Crystal	Symmetry	System	Functional	Volume per atom [A^3/atom]
Mn7Ir	I4/mmm, tetragonal	-	SevenNet-0 (machine-learned potential)	11.0
NiAlGe	F-43m, cubic	+2.4% uniaxial strain along [110]	DFT-LDA	14.3